Within M06-SX, K3AuSn4 (Pmmn) (at 3 GPa) is found to have a theoretical band gap of 0.8 eV.